Relaxed structures from a DFT study of these cases:
- H2 adsorbed on amorphous Al2O3 with 7.2 OH per nm², carrying the product of O-H* + CoCp(CO)2 → O-Co(CO)2* + CpH
- the reaction Co(CO)2* + H2 → Co(CO)(H2)* + CO (with the co-reactant's H-H bond parted) on amorphous Al2O3 with 7.2 OH per nm², carrying the product of O-H* + CoCp(CO)2 → O-Co(CO)2* + CpH
- the reaction Co(CO)2* + H2 → CoH(CO)2* + H* (with that H on an atom that held the fragment) on amorphous Al2O3 with 7.2 OH per nm², carrying the product of O-H* + CoCp(CO)2 → O-Co(CO)2* + CpH

They can include metastable forms and reference structures, such as a clean host or a free molecule. Learned potentials proposed many of the starting structures, and made any amorphous part.

A slab (Al36C2CoH15O63), relaxed in r2SCAN+rVV10 with the first 52 atoms held:
117
Lattice="10.3634 0 0 -0.0736 10.699 0 0 0 30" pbc="T T F"
H 0.559 4.656 6
H 9.607 0.713 6.199
H 5.632 10.403 6.731
O 0.467 5.129 6.829
O 9.748 10.666 6.761
H 9.216 6.821 7.071
O 5.081 10.394 7.52
H 5.85 3.325 7.611
H 1.074 0.032 7.696
O 8.667 6.339 7.703
O 9.895 2.857 7.856
O 7.309 9.059 7.923
O 7.394 1.112 8.008
O 5.21 2.731 8.013
O 2.407 3.369 8.13
Al 9.449 4.684 8.081
Al 1.776 5.05 8.104
O 2.843 6.349 8.106
Al 8.641 10.293 8.097
O 1.708 0.529 8.281
Al 1.059 2.227 8.485
Al 5.694 1.061 8.626
O 7.882 4.029 8.639
O 9.609 8.793 8.656
Al 8.473 2.212 8.85
Al 5.698 9.097 8.78
Al 8.071 7.672 8.858
O 3.776 9.044 9.201
Al 3.864 3.176 9.336
O 0.419 4.942 9.326
O 9.387 0.712 9.424
Al 3.141 7.388 9.432
O 4.031 1.361 9.509
O 6.329 7.542 9.528
Al 2.936 10.63 9.5
O 5.972 10.427 9.972
Al 6.879 4.149 10.114
O 0.801 2.328 10.245
O 5.134 4.168 10.174
Al 10.305 8.272 10.16
O 1.593 7.613 10.329
O 9.011 7.104 10.36
O 7.605 2.534 10.503
O 2.728 4.054 10.619
Al 0.226 0.58 10.739
O 4.096 6.629 10.674
Al 0.954 4.024 10.781
O 1.936 10.629 10.955
O 7.274 5.504 11.122
Al 5.875 6.843 11.183
O 9.971 9.604 11.252
Al 4.009 4.947 11.604
Al 8.886 5.931 11.694
Al 5.934 10.14 11.672
O 10.063 4.556 11.961
Al 8.073 1.794 12.064
Al 1.976 7.268 12.08
O 9.818 1.369 12.209
O 6.342 8.415 12.181
O 7.179 0.386 12.46
O 2.467 5.65 12.567
O 5.227 5.952 12.614
O 4.426 10.524 12.597
O 0.264 7.447 12.686
Al 2.544 10.389 12.681
O 4.513 3.549 12.778
Al 10.056 9.148 12.898
O 2.739 8.528 13.061
O 7.612 3.056 13.187
O 2.314 1.411 13.328
O 8.619 5.935 13.505
O 0.874 10.213 13.538
Al 0.414 1.204 13.724
Al 3.482 2.582 13.83
Al 6.005 3.275 13.794
Al 9.7 4.379 13.814
Al 7.032 8.513 13.842
O 8.788 8.638 13.981
Al 5.091 0.109 14.275
Al 2.268 5.344 14.304
Al 5.127 6.117 14.313
O 0.307 2.92 14.356
O 5.026 1.859 14.516
O 0.557 5.537 14.549
Al 9.948 7.057 14.462
H 1.244 3.246 14.689
O 2.627 3.737 14.805
O 6.477 7.138 14.79
O 6.528 9.983 14.76
O 9.388 0.919 14.909
O 6.045 4.692 14.906
O 3.486 6.562 14.875
Al 2.82 8.315 14.91
Al 7.634 5.627 15.073
O 3.714 9.921 15.119
O 0.978 8.068 15.219
O 8.658 4.15 15.323
Al 7.982 10.67 15.579
Al 9.128 2.509 15.827
O 8.839 6.747 15.938
H 0.73 8.493 16.048
H 1.869 0.742 16.107
O 7.555 1.585 16.275
H 8.535 7.591 16.329
H 1.361 1.166 16.465
O 8.43 9.449 16.742
O 3.039 8.364 16.773
H 6.856 1.856 16.873
Co 3.922 9.983 17.027
C 4.567 0.873 17.272
O 10.06 2.477 17.275
H 3.149 7.596 17.335
O 4.908 1.927 17.588
H 0.111 3.28 17.59
H 8.763 9.735 17.594
C 4.174 9.732 18.698
O 4.367 9.528 19.809

A slab (Al36C2CoH15O63), relaxed in r2SCAN+rVV10 with the first 52 atoms held:
117
Lattice="10.3634 0 0 -0.0736 10.699 0 0 0 30" pbc="T T F"
H 0.559 4.656 6
H 9.607 0.713 6.199
H 5.632 10.403 6.731
O 0.467 5.129 6.829
O 9.748 10.666 6.761
H 9.216 6.821 7.071
O 5.081 10.394 7.52
H 5.85 3.325 7.611
H 1.074 0.032 7.696
O 8.667 6.339 7.703
O 9.895 2.857 7.856
O 7.309 9.059 7.923
O 7.394 1.112 8.008
O 5.21 2.731 8.013
O 2.407 3.369 8.13
Al 9.449 4.684 8.081
Al 1.776 5.05 8.104
O 2.843 6.349 8.106
Al 8.641 10.293 8.097
O 1.708 0.529 8.281
Al 1.059 2.227 8.485
Al 5.694 1.061 8.626
O 7.882 4.029 8.639
O 9.609 8.793 8.656
Al 8.473 2.212 8.85
Al 5.698 9.097 8.78
Al 8.071 7.672 8.858
O 3.776 9.044 9.201
Al 3.864 3.176 9.336
O 0.419 4.942 9.326
O 9.387 0.712 9.424
Al 3.141 7.388 9.432
O 4.031 1.361 9.509
O 6.329 7.542 9.528
Al 2.936 10.63 9.5
O 5.972 10.427 9.972
Al 6.879 4.149 10.114
O 0.801 2.328 10.245
O 5.134 4.168 10.174
Al 10.305 8.272 10.16
O 1.593 7.613 10.329
O 9.011 7.104 10.36
O 7.605 2.534 10.503
O 2.728 4.054 10.619
Al 0.226 0.58 10.739
O 4.096 6.629 10.674
Al 0.954 4.024 10.781
O 1.936 10.629 10.955
O 7.274 5.504 11.122
Al 5.875 6.843 11.183
O 9.971 9.604 11.252
Al 4.009 4.947 11.604
Al 8.887 5.931 11.695
Al 5.933 10.14 11.672
O 10.062 4.554 11.96
Al 8.071 1.795 12.063
Al 1.977 7.266 12.079
O 9.815 1.368 12.207
O 6.34 8.416 12.182
O 7.174 0.389 12.462
O 2.469 5.649 12.569
O 5.227 5.953 12.615
O 4.424 10.524 12.593
O 0.263 7.441 12.683
Al 2.544 10.387 12.684
O 4.514 3.549 12.777
Al 10.056 9.142 12.896
O 2.738 8.526 13.059
O 7.617 3.059 13.188
O 2.31 1.409 13.339
O 8.617 5.929 13.507
O 0.872 10.211 13.535
Al 0.409 1.2 13.718
Al 3.483 2.583 13.829
Al 6.007 3.275 13.793
Al 9.696 4.374 13.814
Al 7.03 8.513 13.844
O 8.786 8.628 13.972
Al 5.089 0.109 14.272
Al 2.267 5.345 14.307
Al 5.128 6.118 14.314
O 0.304 2.915 14.354
O 5.029 1.86 14.511
O 0.555 5.533 14.547
Al 9.945 7.052 14.46
H 1.242 3.244 14.685
O 2.625 3.735 14.804
O 6.478 7.137 14.792
O 6.524 9.984 14.763
O 9.399 0.906 14.919
O 6.046 4.691 14.906
O 3.487 6.565 14.879
Al 2.817 8.319 14.909
Al 7.635 5.623 15.077
O 3.695 9.937 15.106
O 0.976 8.064 15.213
O 8.663 4.145 15.331
Al 7.977 10.673 15.587
Al 9.15 2.505 15.829
O 8.839 6.747 15.938
H 0.741 8.466 16.057
O 7.565 1.593 16.277
H 8.528 7.593 16.323
O 8.391 9.443 16.749
O 3.022 8.39 16.77
H 6.863 1.867 16.87
Co 3.832 10.054 17.012
C 4.476 0.948 17.234
O 10.112 2.442 17.256
H 3.148 7.639 17.35
O 4.846 1.995 17.54
H 8.889 9.713 17.522
H 0.178 3.229 17.587
H 0.633 0.286 17.758
H 0.85 10.311 17.915
C 3.974 9.871 18.705
O 4.081 9.718 19.836

A slab (Al36C2CoH13O63), relaxed in r2SCAN+rVV10 with the first 52 atoms held:
115
Lattice="10.3634 0 0 -0.0736 10.699 0 0 0 30" pbc="T T F"
H 0.559 4.656 6
H 9.607 0.713 6.199
H 5.632 10.403 6.731
O 0.467 5.129 6.829
O 9.748 10.666 6.761
H 9.216 6.821 7.071
O 5.081 10.394 7.52
H 5.85 3.325 7.611
H 1.074 0.032 7.696
O 8.667 6.339 7.703
O 9.895 2.857 7.856
O 7.309 9.059 7.923
O 7.394 1.112 8.008
O 5.21 2.731 8.013
O 2.407 3.369 8.13
Al 9.449 4.684 8.081
Al 1.776 5.05 8.104
O 2.843 6.349 8.106
Al 8.641 10.293 8.097
O 1.708 0.529 8.281
Al 1.059 2.227 8.485
Al 5.694 1.061 8.626
O 7.882 4.029 8.639
O 9.609 8.793 8.656
Al 8.473 2.212 8.85
Al 5.698 9.097 8.78
Al 8.071 7.672 8.858
O 3.776 9.044 9.201
Al 3.864 3.176 9.336
O 0.419 4.942 9.326
O 9.387 0.712 9.424
Al 3.141 7.388 9.432
O 4.031 1.361 9.509
O 6.329 7.542 9.528
Al 2.936 10.63 9.5
O 5.972 10.427 9.972
Al 6.879 4.149 10.114
O 0.801 2.328 10.245
O 5.134 4.168 10.174
Al 10.305 8.272 10.16
O 1.593 7.613 10.329
O 9.011 7.104 10.36
O 7.605 2.534 10.503
O 2.728 4.054 10.619
Al 0.226 0.58 10.739
O 4.096 6.629 10.674
Al 0.954 4.024 10.781
O 1.936 10.629 10.955
O 7.274 5.504 11.122
Al 5.875 6.843 11.183
O 9.971 9.604 11.252
Al 4.009 4.947 11.604
Al 8.887 5.93 11.695
Al 5.933 10.139 11.671
O 10.062 4.554 11.96
Al 8.07 1.796 12.063
Al 1.976 7.266 12.079
O 9.814 1.369 12.206
O 6.341 8.417 12.182
O 7.17 0.392 12.465
O 2.469 5.649 12.569
O 5.227 5.954 12.616
O 4.424 10.522 12.592
O 0.262 7.442 12.683
Al 2.544 10.388 12.684
O 4.515 3.549 12.775
Al 10.056 9.143 12.897
O 2.737 8.527 13.058
O 7.616 3.062 13.184
O 2.312 1.41 13.337
O 8.617 5.929 13.507
O 0.872 10.212 13.535
Al 0.409 1.202 13.717
Al 3.485 2.584 13.828
Al 6.008 3.277 13.791
Al 9.696 4.371 13.814
Al 7.031 8.512 13.845
O 8.786 8.632 13.977
Al 5.093 0.11 14.269
Al 2.268 5.346 14.308
Al 5.128 6.118 14.315
O 0.309 2.916 14.353
O 5.031 1.86 14.509
O 0.555 5.531 14.546
Al 9.945 7.05 14.459
H 1.244 3.244 14.684
O 2.631 3.738 14.805
O 6.479 7.136 14.793
O 6.526 9.983 14.765
O 9.395 0.912 14.911
O 6.046 4.691 14.906
O 3.487 6.568 14.88
Al 2.817 8.321 14.907
Al 7.636 5.62 15.077
O 3.696 9.94 15.104
O 0.975 8.062 15.21
O 8.662 4.141 15.328
Al 7.985 10.67 15.584
Al 9.151 2.502 15.839
O 8.841 6.743 15.938
H 0.738 8.455 16.057
O 7.569 1.582 16.288
H 8.535 7.588 16.327
O 8.424 9.443 16.743
O 3.013 8.402 16.769
H 6.868 1.854 16.883
Co 3.791 10.078 17.01
C 4.443 0.971 17.226
O 10.104 2.443 17.267
H 3.12 7.661 17.364
O 4.83 2.013 17.529
H 0.215 3.215 17.57
H 8.797 9.73 17.578
C 3.866 9.925 18.71
O 3.923 9.791 19.847

A slab (Al36C2CoH15O63), relaxed in r2SCAN+rVV10 with the first 52 atoms held:
117
Lattice="10.3634 0 0 -0.0736 10.699 0 0 0 30" pbc="T T F"
H 0.559 4.656 6
H 9.607 0.713 6.199
H 5.632 10.403 6.731
O 0.467 5.129 6.829
O 9.748 10.666 6.761
H 9.216 6.821 7.071
O 5.081 10.394 7.52
H 5.85 3.325 7.611
H 1.074 0.032 7.696
O 8.667 6.339 7.703
O 9.895 2.857 7.856
O 7.309 9.059 7.923
O 7.394 1.112 8.008
O 5.21 2.731 8.013
O 2.407 3.369 8.13
Al 9.449 4.684 8.081
Al 1.776 5.05 8.104
O 2.843 6.349 8.106
Al 8.641 10.293 8.097
O 1.708 0.529 8.281
Al 1.059 2.227 8.485
Al 5.694 1.061 8.626
O 7.882 4.029 8.639
O 9.609 8.793 8.656
Al 8.473 2.212 8.85
Al 5.698 9.097 8.78
Al 8.071 7.672 8.858
O 3.776 9.044 9.201
Al 3.864 3.176 9.336
O 0.419 4.942 9.326
O 9.387 0.712 9.424
Al 3.141 7.388 9.432
O 4.031 1.361 9.509
O 6.329 7.542 9.528
Al 2.936 10.63 9.5
O 5.972 10.427 9.972
Al 6.879 4.149 10.114
O 0.801 2.328 10.245
O 5.134 4.168 10.174
Al 10.305 8.272 10.16
O 1.593 7.613 10.329
O 9.011 7.104 10.36
O 7.605 2.534 10.503
O 2.728 4.054 10.619
Al 0.226 0.58 10.739
O 4.096 6.629 10.674
Al 0.954 4.024 10.781
O 1.936 10.629 10.955
O 7.274 5.504 11.122
Al 5.875 6.843 11.183
O 9.971 9.604 11.252
Al 4.009 4.947 11.604
Al 8.886 5.931 11.694
Al 5.934 10.14 11.672
O 10.063 4.556 11.961
Al 8.073 1.794 12.064
Al 1.977 7.269 12.08
O 9.819 1.369 12.209
O 6.341 8.415 12.181
O 7.18 0.385 12.459
O 2.467 5.65 12.567
O 5.227 5.952 12.614
O 4.426 10.524 12.597
O 0.264 7.447 12.687
Al 2.544 10.389 12.681
O 4.513 3.55 12.779
Al 10.056 9.148 12.898
O 2.739 8.528 13.061
O 7.611 3.055 13.187
O 2.313 1.411 13.328
O 8.619 5.935 13.505
O 0.874 10.214 13.538
Al 0.414 1.204 13.724
Al 3.482 2.583 13.831
Al 6.005 3.275 13.795
Al 9.7 4.379 13.814
Al 7.032 8.514 13.842
O 8.788 8.637 13.98
Al 5.091 0.108 14.276
Al 2.268 5.344 14.305
Al 5.128 6.117 14.312
O 0.306 2.92 14.357
O 5.026 1.859 14.516
O 0.557 5.538 14.549
Al 9.948 7.057 14.462
H 1.244 3.246 14.689
O 2.626 3.737 14.806
O 6.477 7.139 14.79
O 6.527 9.983 14.76
O 9.387 0.918 14.908
O 6.045 4.692 14.906
O 3.487 6.562 14.875
Al 2.821 8.316 14.91
Al 7.634 5.627 15.073
O 3.713 9.921 15.12
O 0.979 8.068 15.219
O 8.658 4.15 15.323
Al 7.981 10.671 15.58
Al 9.128 2.509 15.826
O 8.84 6.747 15.938
H 1.87 0.742 16.093
H 0.735 8.482 16.055
O 7.555 1.586 16.275
H 8.535 7.592 16.328
H 1.363 1.165 16.454
O 8.427 9.45 16.743
O 3.039 8.362 16.774
H 6.857 1.857 16.873
Co 3.925 9.981 17.028
C 4.566 0.872 17.273
O 10.06 2.475 17.275
H 3.156 7.592 17.331
O 4.905 1.927 17.588
H 0.114 3.276 17.59
H 8.766 9.735 17.593
C 4.182 9.726 18.697
O 4.38 9.52 19.807

A slab (Al36C2CoH15O63), relaxed in r2SCAN+rVV10 with the first 52 atoms held:
117
Lattice="10.3634 0 0 -0.0736 10.699 0 0 0 30" pbc="T T F"
H 0.559 4.656 6
H 9.607 0.713 6.199
H 5.632 10.403 6.731
O 0.467 5.129 6.829
O 9.748 10.666 6.761
H 9.216 6.821 7.071
O 5.081 10.394 7.52
H 5.85 3.325 7.611
H 1.074 0.032 7.696
O 8.667 6.339 7.703
O 9.895 2.857 7.856
O 7.309 9.059 7.923
O 7.394 1.112 8.008
O 5.21 2.731 8.013
O 2.407 3.369 8.13
Al 9.449 4.684 8.081
Al 1.776 5.05 8.104
O 2.843 6.349 8.106
Al 8.641 10.293 8.097
O 1.708 0.529 8.281
Al 1.059 2.227 8.485
Al 5.694 1.061 8.626
O 7.882 4.029 8.639
O 9.609 8.793 8.656
Al 8.473 2.212 8.85
Al 5.698 9.097 8.78
Al 8.071 7.672 8.858
O 3.776 9.044 9.201
Al 3.864 3.176 9.336
O 0.419 4.942 9.326
O 9.387 0.712 9.424
Al 3.141 7.388 9.432
O 4.031 1.361 9.509
O 6.329 7.542 9.528
Al 2.936 10.63 9.5
O 5.972 10.427 9.972
Al 6.879 4.149 10.114
O 0.801 2.328 10.245
O 5.134 4.168 10.174
Al 10.305 8.272 10.16
O 1.593 7.613 10.329
O 9.011 7.104 10.36
O 7.605 2.534 10.503
O 2.728 4.054 10.619
Al 0.226 0.58 10.739
O 4.096 6.629 10.674
Al 0.954 4.024 10.781
O 1.936 10.629 10.955
O 7.274 5.504 11.122
Al 5.875 6.843 11.183
O 9.971 9.604 11.252
Al 4.009 4.947 11.604
Al 8.887 5.931 11.696
Al 5.933 10.139 11.671
O 10.062 4.553 11.96
Al 8.071 1.796 12.063
Al 1.976 7.265 12.079
O 9.814 1.367 12.207
O 6.341 8.417 12.182
O 7.17 0.393 12.463
O 2.468 5.648 12.569
O 5.227 5.953 12.616
O 4.423 10.524 12.589
O 0.262 7.439 12.682
Al 2.544 10.385 12.685
O 4.514 3.55 12.775
Al 10.056 9.14 12.896
O 2.738 8.524 13.059
O 7.619 3.061 13.187
O 2.31 1.406 13.341
O 8.616 5.927 13.508
O 0.871 10.208 13.536
Al 0.407 1.197 13.719
Al 3.484 2.581 13.826
Al 6.008 3.277 13.791
Al 9.693 4.372 13.813
Al 7.031 8.512 13.845
O 8.786 8.626 13.972
Al 5.09 0.11 14.266
Al 2.266 5.344 14.307
Al 5.127 6.118 14.315
O 0.302 2.913 14.355
O 5.03 1.86 14.507
O 0.554 5.531 14.548
Al 9.945 7.051 14.461
H 1.242 3.242 14.682
O 2.622 3.732 14.801
O 6.477 7.137 14.793
O 6.523 9.984 14.762
O 9.396 0.903 14.918
O 6.045 4.691 14.907
O 3.485 6.564 14.879
Al 2.817 8.32 14.909
Al 7.635 5.622 15.079
O 3.692 9.942 15.097
O 0.976 8.062 15.215
O 8.663 4.144 15.332
Al 7.973 10.675 15.59
Al 9.153 2.504 15.83
O 8.838 6.747 15.939
H 0.733 8.488 16.045
O 7.567 1.595 16.283
H 8.526 7.592 16.323
O 3.031 8.406 16.767
O 8.381 9.443 16.751
H 6.865 1.873 16.874
Co 3.824 10.077 17.001
C 4.444 0.981 17.214
O 10.116 2.433 17.256
H 3.121 7.671 17.372
O 4.795 2.036 17.517
H 8.878 9.71 17.527
H 0.236 3.199 17.558
H 0.62 0.265 17.791
H 0.822 10.289 17.964
C 3.969 9.908 18.695
O 4.068 9.764 19.828

A slab (Al36C2CoH13O63), relaxed in r2SCAN+rVV10 with the first 52 atoms held:
115
Lattice="10.3634 0 0 -0.0736 10.699 0 0 0 30" pbc="T T F"
H 0.559 4.656 6
H 9.607 0.713 6.199
H 5.632 10.403 6.731
O 0.467 5.129 6.829
O 9.748 10.666 6.761
H 9.216 6.821 7.071
O 5.081 10.394 7.52
H 5.85 3.325 7.611
H 1.074 0.032 7.696
O 8.667 6.339 7.703
O 9.895 2.857 7.856
O 7.309 9.059 7.923
O 7.394 1.112 8.008
O 5.21 2.731 8.013
O 2.407 3.369 8.13
Al 9.449 4.684 8.081
Al 1.776 5.05 8.104
O 2.843 6.349 8.106
Al 8.641 10.293 8.097
O 1.708 0.529 8.281
Al 1.059 2.227 8.485
Al 5.694 1.061 8.626
O 7.882 4.029 8.639
O 9.609 8.793 8.656
Al 8.473 2.212 8.85
Al 5.698 9.097 8.78
Al 8.071 7.672 8.858
O 3.776 9.044 9.201
Al 3.864 3.176 9.336
O 0.419 4.942 9.326
O 9.387 0.712 9.424
Al 3.141 7.388 9.432
O 4.031 1.361 9.509
O 6.329 7.542 9.528
Al 2.936 10.63 9.5
O 5.972 10.427 9.972
Al 6.879 4.149 10.114
O 0.801 2.328 10.245
O 5.134 4.168 10.174
Al 10.305 8.272 10.16
O 1.593 7.613 10.329
O 9.011 7.104 10.36
O 7.605 2.534 10.503
O 2.728 4.054 10.619
Al 0.226 0.58 10.739
O 4.096 6.629 10.674
Al 0.954 4.024 10.781
O 1.936 10.629 10.955
O 7.274 5.504 11.122
Al 5.875 6.843 11.183
O 9.971 9.604 11.252
Al 4.009 4.947 11.604
Al 8.887 5.93 11.695
Al 5.934 10.14 11.672
O 10.063 4.554 11.96
Al 8.071 1.795 12.063
Al 1.976 7.267 12.079
O 9.815 1.369 12.206
O 6.341 8.416 12.183
O 7.174 0.389 12.463
O 2.469 5.65 12.569
O 5.227 5.954 12.615
O 4.425 10.524 12.593
O 0.263 7.444 12.685
Al 2.544 10.388 12.684
O 4.515 3.55 12.775
Al 10.055 9.145 12.898
O 2.738 8.527 13.058
O 7.616 3.061 13.185
O 2.311 1.41 13.338
O 8.618 5.929 13.507
O 0.872 10.212 13.535
Al 0.408 1.201 13.718
Al 3.484 2.584 13.828
Al 6.008 3.276 13.792
Al 9.696 4.371 13.814
Al 7.03 8.513 13.845
O 8.786 8.632 13.977
Al 5.09 0.111 14.271
Al 2.268 5.347 14.308
Al 5.129 6.118 14.315
O 0.308 2.915 14.356
O 5.03 1.861 14.51
O 0.555 5.531 14.546
Al 9.946 7.051 14.458
H 1.245 3.244 14.685
O 2.629 3.737 14.804
O 6.479 7.137 14.793
O 6.524 9.984 14.764
O 9.394 0.91 14.911
O 6.046 4.691 14.906
O 3.488 6.567 14.88
Al 2.818 8.32 14.906
Al 7.637 5.621 15.077
O 3.693 9.94 15.105
O 0.979 8.06 15.212
O 8.662 4.141 15.329
Al 7.981 10.671 15.585
Al 9.151 2.503 15.838
O 8.842 6.744 15.938
H 0.754 8.421 16.077
O 7.568 1.585 16.287
H 8.534 7.589 16.326
O 8.411 9.444 16.747
O 3.016 8.396 16.77
H 6.869 1.857 16.884
Co 3.799 10.071 17.012
C 4.446 0.965 17.228
O 10.098 2.444 17.271
H 3.147 7.651 17.356
O 4.828 2.009 17.532
H 0.219 3.212 17.568
H 8.792 9.73 17.579
C 3.9 9.906 18.709
O 3.98 9.763 19.843

A slab (Al36CCoH15O62), relaxed in r2SCAN+rVV10 with the first 52 atoms held:
115
Lattice="10.3634 0 0 -0.0736 10.699 0 0 0 30" pbc="T T F"
H 0.559 4.656 6
H 9.607 0.713 6.199
H 5.632 10.403 6.731
O 0.467 5.129 6.829
O 9.748 10.666 6.761
H 9.216 6.821 7.071
O 5.081 10.394 7.52
H 5.85 3.325 7.611
H 1.074 0.032 7.696
O 8.667 6.339 7.703
O 9.895 2.857 7.856
O 7.309 9.059 7.923
O 7.394 1.112 8.008
O 5.21 2.731 8.013
O 2.407 3.369 8.13
Al 9.449 4.684 8.081
Al 1.776 5.05 8.104
O 2.843 6.349 8.106
Al 8.641 10.293 8.097
O 1.708 0.529 8.281
Al 1.059 2.227 8.485
Al 5.694 1.061 8.626
O 7.882 4.029 8.639
O 9.609 8.793 8.656
Al 8.473 2.212 8.85
Al 5.698 9.097 8.78
Al 8.071 7.672 8.858
O 3.776 9.044 9.201
Al 3.864 3.176 9.336
O 0.419 4.942 9.326
O 9.387 0.712 9.424
Al 3.141 7.388 9.432
O 4.031 1.361 9.509
O 6.329 7.542 9.528
Al 2.936 10.63 9.5
O 5.972 10.427 9.972
Al 6.879 4.149 10.114
O 0.801 2.328 10.245
O 5.134 4.168 10.174
Al 10.305 8.272 10.16
O 1.593 7.613 10.329
O 9.011 7.104 10.36
O 7.605 2.534 10.503
O 2.728 4.054 10.619
Al 0.226 0.58 10.739
O 4.096 6.629 10.674
Al 0.954 4.024 10.781
O 1.936 10.629 10.955
O 7.274 5.504 11.122
Al 5.875 6.843 11.183
O 9.971 9.604 11.252
Al 4.009 4.947 11.604
Al 8.888 5.936 11.699
Al 5.943 10.139 11.667
O 10.064 4.558 11.965
Al 8.068 1.795 12.064
Al 1.962 7.256 12.074
O 9.813 1.372 12.201
O 6.344 8.415 12.181
O 7.187 0.379 12.471
O 2.462 5.642 12.57
O 5.222 5.956 12.62
O 4.436 10.539 12.565
O 0.242 7.435 12.679
Al 2.557 10.381 12.705
O 4.512 3.55 12.769
Al 10.053 9.142 12.895
O 2.729 8.513 13.036
O 7.604 3.057 13.186
O 2.299 1.423 13.32
O 8.615 5.931 13.513
O 0.866 10.21 13.547
Al 0.412 1.208 13.704
Al 3.476 2.59 13.816
Al 5.999 3.284 13.791
Al 9.7 4.383 13.819
Al 7.021 8.514 13.844
O 8.78 8.653 13.99
Al 5.082 0.128 14.251
O 0.307 2.922 14.35
Al 2.269 5.348 14.311
Al 5.116 6.129 14.321
O 5.021 1.874 14.519
Al 9.94 7.055 14.476
O 0.558 5.545 14.559
H 1.237 3.246 14.688
O 2.635 3.74 14.81
O 6.474 7.139 14.79
O 6.497 9.979 14.772
O 9.389 0.918 14.893
O 6.034 4.695 14.911
O 3.47 6.583 14.88
Al 2.807 8.334 14.892
O 3.591 10.01 14.967
Al 7.626 5.621 15.076
O 0.958 8.075 15.236
O 8.656 4.137 15.329
Al 7.989 10.653 15.553
Al 9.147 2.496 15.827
H 0.626 8.786 15.802
O 8.827 6.735 15.943
O 7.564 1.557 16.283
H 8.537 7.58 16.341
H 2.652 1.088 16.42
H 3.55 1.152 16.66
O 3.114 8.54 16.732
O 8.492 9.44 16.705
Co 3.061 10.4 16.75
H 6.871 1.789 16.9
O 10.13 2.424 17.237
H 2.67 8.02 17.404
H 0.122 3.225 17.62
H 8.755 9.73 17.58
C 2.508 10.625 18.347
O 2.2 0.066 19.421

A slab (Al36C2CoH13O63), relaxed in r2SCAN+rVV10 with the first 52 atoms held:
115
Lattice="10.3634 0 0 -0.0736 10.699 0 0 0 30" pbc="T T F"
H 0.559 4.656 6
H 9.607 0.713 6.198
H 5.632 10.403 6.731
O 0.467 5.129 6.828
O 9.748 10.666 6.761
H 9.216 6.821 7.071
O 5.081 10.394 7.52
H 5.85 3.325 7.611
H 1.074 0.032 7.696
O 8.667 6.339 7.703
O 9.895 2.857 7.856
O 7.309 9.059 7.923
O 7.394 1.112 8.008
O 5.21 2.731 8.013
O 2.407 3.369 8.13
Al 9.449 4.684 8.081
Al 1.776 5.05 8.104
O 2.843 6.349 8.106
Al 8.641 10.293 8.097
O 1.708 0.529 8.281
Al 1.059 2.227 8.485
Al 5.694 1.061 8.626
O 7.882 4.029 8.639
O 9.609 8.793 8.656
Al 8.473 2.212 8.85
Al 5.698 9.097 8.78
Al 8.071 7.672 8.858
O 3.776 9.044 9.201
Al 3.864 3.176 9.336
O 0.419 4.942 9.326
O 9.387 0.712 9.424
Al 3.141 7.388 9.432
O 4.031 1.361 9.509
O 6.329 7.542 9.528
Al 2.936 10.63 9.5
O 5.972 10.427 9.972
Al 6.879 4.149 10.114
O 0.801 2.328 10.245
O 5.134 4.168 10.174
Al 10.305 8.272 10.16
O 1.593 7.613 10.329
O 9.011 7.104 10.36
O 7.605 2.534 10.503
O 2.728 4.054 10.619
Al 0.226 0.58 10.739
O 4.096 6.629 10.674
Al 0.954 4.024 10.782
O 1.936 10.629 10.955
O 7.274 5.504 11.122
Al 5.875 6.843 11.183
O 9.971 9.604 11.252
Al 4.009 4.947 11.604
Al 8.888 5.931 11.696
Al 5.934 10.139 11.671
O 10.062 4.554 11.96
Al 8.071 1.796 12.063
Al 1.974 7.266 12.079
O 9.815 1.369 12.205
O 6.342 8.416 12.183
O 7.173 0.39 12.464
O 2.467 5.648 12.568
O 5.226 5.954 12.616
O 4.425 10.522 12.592
O 0.258 7.44 12.681
Al 2.544 10.387 12.684
O 4.514 3.549 12.774
Al 10.056 9.142 12.897
O 2.735 8.526 13.059
O 7.615 3.062 13.183
O 2.311 1.409 13.336
O 8.617 5.929 13.508
O 0.871 10.212 13.536
Al 0.409 1.203 13.715
Al 3.484 2.583 13.826
Al 6.007 3.278 13.79
Al 9.696 4.372 13.815
Al 7.03 8.512 13.846
O 8.786 8.634 13.98
Al 5.092 0.11 14.269
Al 2.268 5.345 14.306
Al 5.125 6.119 14.316
O 0.309 2.917 14.352
O 5.031 1.86 14.508
O 0.556 5.533 14.547
Al 9.944 7.05 14.462
H 1.245 3.245 14.683
O 2.63 3.737 14.804
O 6.477 7.136 14.793
O 6.525 9.984 14.766
O 9.396 0.913 14.909
O 6.043 4.691 14.906
O 3.482 6.568 14.877
Al 2.814 8.32 14.909
Al 7.634 5.619 15.077
O 3.694 9.942 15.104
O 0.97 8.066 15.214
O 8.66 4.139 15.328
Al 7.987 10.668 15.581
Al 9.153 2.502 15.839
O 8.838 6.74 15.939
H 0.702 8.538 16.011
O 7.574 1.577 16.295
H 8.535 7.584 16.331
O 8.441 9.441 16.736
O 3.03 8.406 16.764
H 6.865 1.852 16.879
Co 3.792 10.085 17.011
C 4.437 0.981 17.222
O 10.111 2.445 17.264
H 3.037 7.685 17.392
O 4.816 2.026 17.523
H 0.222 3.219 17.563
H 8.757 9.729 17.594
C 3.868 9.937 18.71
O 3.929 9.806 19.847
